DFT results

compound  case  functional  remark  quadrupole coupling C_Q of ¹⁷O [MHz]
amorphous InGaZnO4  O atom (bonded to 2 In, 1 Ga and 1 Zn at 1.84 to 2.27 Å), defect-free, quenched sample 4  r2SCAN with semicore states  such values missed their lab check; a learned potential made the glass  -2.86